DFT results

We ran PBEsol on InGd [R-3m] and found that its computed energy band gap is 0.00 eV. We ran PBEsol on the (11-20) facet of CuCo [R-3m] (3.7 Å film) and found that its γ_surf is 2.41 J/m2. We ran PBEsol on the (001) facet of CuSrO4 [P-1] (18.4 Å film) and found that its workfunction is 4.91 eV. When a neutral K vacancy in K2Li2PbO4 [C2/m] (27-atom cell) is calculated with r²SCAN, the computed widest band gap in the vicinity of the Fermi level is 1.899 eV and the computed highest occupied to lowest unoccupied eigenvalue gap is 0.154 eV.